Calculations on monoclinic Co₈CuIrAl₁₀ (P2/m) with LDA yield a density of states within about 0.4 eV of the Fermi level of 0.474 states/eV per atom.
With vdW-DF2, we obtain for orthorhombic In₃Ag₅ (Amm2) a density of states within about 0.4 eV of the Fermi level of 0.279 states/eV per atom.
With TM, we obtain for a neutral calcium-on-barium antisite (CaBa) in rhombohedral BaCaCuAl (R3m) (28-atom supercell) a density of states within about 0.4 eV of the Fermi level of 0.907 states/eV per atom.
Calculations on tetragonal Zr₄GaC (P4/mcc) with OFR2 yield a density of states within about 0.4 eV of the Fermi level of 0.897 states/eV per atom.
Calculations on a neutral Br vacancy in Rb2LiVBr6 (P-3m1) (30-atom cell) with LDA yield a density of states within about 0.4 eV of the Fermi level of 0.409 states/eV per atom, a spin polarisation near the Fermi level of 100 %, a net spin moment of the cell of 7 μB and a largest spin moment on one atom of 2.348 μB.
With LDA, we obtain for the neutral tungsten vacancy (VW) in cubic WCr₄Al (F4̄3m) (24-atom supercell) a density of states within about 0.4 eV of the Fermi level of 0.816 states/eV per atom.
With r2SCAN, we obtain for a magnesium substitutional on tin (MgSn) in tetragonal BaNi₂SnSb (P4/nmm) (25% Mg doping) a density of states within about 0.4 eV of the Fermi level of 0.737 states/eV per atom.
With HISS, we obtain for orthorhombic MgY₂Rh₄P₃ (C222) a density of states within about 0.4 eV of the Fermi level of 0.265 states/eV per atom.
With PBEsol+SOC, we obtain for Sc3Zn4SnSi (P-6) a density of states within about 0.4 eV of the Fermi level of 0.412 states/eV per atom.
Calculations on a neutral C vacancy (next to 3 Nb and 3 W) in Nb2WAlC2 (P63mc) (48-atom cell) with HSE12s yield a density of states within about 0.4 eV of the Fermi level of 0.303 states/eV per atom.
With PBEsol, we obtain for W substituting for V in V2Pd9Al (P4/mmm) (1 in 8) a density of states within about 0.4 eV of the Fermi level of 0.765 states/eV per atom, a spin polarisation near the Fermi level of 55.61 %, a net spin moment of the cell of 6.21 μB and a largest spin moment on one atom of 1.077 μB.
With PBEsol, we obtain for the neutral titanium vacancy (VTi) in orthorhombic TiMo₃ (Cmmm) (36-atom supercell) a density of states within about 0.4 eV of the Fermi level of 0.850 states/eV per atom.
Calculations on a lutetium substitutional on scandium (LuSc) (8-fold site) in rhombohedral Sc₄PtZn₂Ga (R3̄m) (1-in-16 replacement) with r2SCAN+SOC yield a density of states within about 0.4 eV of the Fermi level of 0.506 states/eV per atom.
With HSE06, we obtain for Mo substituting for Ti (11-fold site) in Ti2As (P31m) (1 in 18) a density of states within about 0.4 eV of the Fermi level of 0.550 states/eV per atom.
Calculations on a silver substitutional on iridium (AgIr) in tetragonal SrIr₂Ge₂ (I4/mmm) (1-in-10 replacement) with AM05 yield a density of states within about 0.4 eV of the Fermi level of 0.398 states/eV per atom.
Calculations on a neutral gallium-on-magnesium antisite (GaMg) in tetragonal MgScIr₄Ga₂ (P4/mmm) (32-atom supercell) with MS1 yield a density of states within about 0.4 eV of the Fermi level of 0.162 states/eV per atom.